Calculated properties

A surface Ru atom (bonded to 9 Ru, and to Cl of the adsorbate; level with the adsorbate-free surface's top heavy atom; one of 5 alike) beside the adsorbed product of the step TaCl5 → TaCl4* + Cl* on adsorbate-free Ru(0001) (adsorbed at an areal density of 0.99/nm²) was studied in r2SCAN ΔSCF on r2SCAN+rVV10 geometries (remark: its lab check passed, but had no case like this; the product may have lower forms), where its Ru 3d5/2 XPS peak position on a Fermi-referenced binding-energy scale calibrated with one measured line equals 279.73 eV, its Ru 3d5/2 chemical shift referenced to the substrate's own Ru 3d5/2 line equals -0.26 eV, its initial-state component of the Ru 3d5/2 binding energy shift with respect to the substrate line equals -0.21 eV and its Ru 3d5/2 final-state shift vs. the substrate line equals -0.05 eV.